DFT results

BaAl₂Si₂ (space group Pnma), (001) biaxial strain, ε = -1.5%
functional: PBE
density of states within about 0.4 eV of the Fermi energy: 0.137 states/eV per atom

Hf3CN2 (space group P21/m), +1% biaxial strain in the (001) plane
functional: PBEsol
density of states within about 0.4 eV of the Fermi energy: 0.253 states/eV per atom
ΔE vs. the undeformed cell: 3.807 meV atom⁻¹
average in-plane normal stress (+ tensile, − compressive): 5.364 GPa